## a-SiO2 with an OH site density of 4.1 sites/nm², reaction O-H* + BuCCH → O-(BuCCH·H)* (BuCCH = 1-hexyne), 1.45 nm² cell, gas at 10 Pa
transition-state theory on r²SCAN+rVV10 results
remark: this method missed its lab check on sticking probabilities; one patch of a glass that a learned potential made; the slab has a lower form
log10 of the net rate per site in s⁻¹, ignoring competing reactions (150 °C): -7.3
log10 of the net rate per site in s⁻¹, ignoring competing reactions (250 °C): -6.2
log10 of the net rate per site in s⁻¹, ignoring competing reactions (350 °C): -5.4
log10 of the net rate per site in s⁻¹, ignoring competing reactions (450 °C): -4.9